First-principles data

Ba2InGa2 [C2/c, monoclinic] by r2SCAN → density ρ 5.47 g/cm³
A15 V3Al by r2SCAN → density ρ 5.26 g/cm³
YMo2F11 [Ibam, orthorhombic] by r2SCAN+U → density ρ 4.20 g/cm³
Hf2CoNi9 [P4/mmm, tetragonal] by r2SCAN → density ρ 10.9 g/cm³
La5Co2In [Immm] by r2SCAN (remark: elastically unstable) → density ρ 6.80 g/cm³
LaAu3Ge [Cm, monoclinic] by r2SCAN → density ρ 12.3 g/cm³
CsCaVS4 [P21/m] by r2SCAN+rVV10 → density ρ 3.04 g/cm³
Sr2GaRuO6 [C2/m, monoclinic] by r2SCAN → density ρ 6.18 g/cm³
NpN2 [Fm-3m, cubic] by r2SCAN → density ρ 12.3 g/cm³
Zn4Ga2Al3 [P3m1] by r2SCAN → density ρ 5.59 g/cm³
RhPdSb [P4/nmm, tetragonal] by r2SCAN (remark: elastically unstable) → density ρ 10.4 g/cm³
La2PtAu3Sn4 [P-4m2, tetragonal] by r2SCAN → density ρ 10.6 g/cm³
Sr2CaAg [Cmcm, orthorhombic] by r2SCAN → density ρ 3.36 g/cm³
PtTe5 [C2/m, monoclinic] by r2SCAN+rVV10 (remark: elastically unstable) → density ρ 8.01 g/cm³
BaScF5 [C2/c, monoclinic] by r2SCAN → density ρ 4.83 g/cm³
Co2Ge [P4/nmm] by r2SCAN → density ρ 8.61 g/cm³; vs experiment: Co2Ge (hexagonal, P63/mmc): density 8.91 g/cm³ (theoretical)
Cu2Mn2O7 [Fdd2, orthorhombic] by r2SCAN+U → density ρ 4.50 g/cm³
C18H6Ca3O12 [R-3, rhombohedral] by r2SCAN+rVV10 → density ρ 2.02 g/cm³
Fe2Ga [P6_3/mmc, hexagonal] by r2SCAN → density ρ 7.97 g/cm³
BaPdPtSn2 [P4/nmm, tetragonal] by r2SCAN → density ρ 9.24 g/cm³
Ni3SiS4 [C2] by r2SCAN → density ρ 4.14 g/cm³
Sc2Se [Pnma] by r2SCAN → density ρ 4.56 g/cm³
HfCrCo4 [F-43m] by r2SCAN → density ρ 9.96 g/cm³
Sr2Cu3AuSb4 [P-4m2] by r2SCAN → density ρ 7.51 g/cm³